DFT results

MACE-MPA-0 (machine-learned potential) predicts that cubic Ni7V (Fm-3m) has an incompressibility of 217 GPa.

r²SCAN0 predicts that InGa5AsSb5 (P3m1) has a calculated min. direct gap of 1.359 eV.

r²SCAN predicts that tetragonal CuRu5Ni4 (P4/mmm) has an average volume per atom of 12.2 Å3/atom.

PET-OMat-S (machine-learned potential) predicts that rhombohedral Pb2ZnFeO6 (R3) has an incompressibility of 122 GPa.

MS2 predicts that orthorhombic AgLiSc2S4 (Ima2) (remark: doubtful: it includes the strain energy of another functional's geometry) has an E_f of -1.56 eV/atom.

r²SCAN predicts that In2Ga3P4As (Cm) (+2% uniaxial strain along [100], other dimensions held) has a strain energy per atom of 4.058 meV/atom and a uniaxial stress (+ tensile, − compressive) of 2.905 GPa.

PET-MAD-S 1.6 (machine-learned potential) gives monoclinic HgCd2S2Te (Cm) an incompressibility of 49 GPa.

PBEsol predicts that cubic PbBa3O5 (P-43m) has an average electron effective mass of 0.40 m₀.

r²SCAN gives rhombohedral InPd3NiLu (R3m) (remark: doubtful: it includes the strain energy of another functional's geometry) an E_f of -0.59 eV/atom.

PET-MAD-S 1.6 (machine-learned potential) predicts that AlIn5P6 (P31m) has an average volume per atom of 24.8 Å3/atom.

HSE06 gives rhombohedral KCN (R3m) (external pressure of 20 GPa) an average volume per atom of 13.2 Å3/atom.

LDA predicts that trigonal AgTa2Te4 (P3m1) has a DOS near EF (about ±0.2 eV) of 0.597 states/eV per atom.